Calculated properties

DFT-PBE predicts that a slab cut parallel to the (11-20) plane of MgZnSe2 (magnesium zinc selenide) (about 8 Å thick, with Te for the outermost Se) has a calculated band gap of 2.42 eV. DFT-PBE predicts that cubic Ru2CoSn intermetallic (#225) has a mean atomic volume of 14.9 Å^3/atom.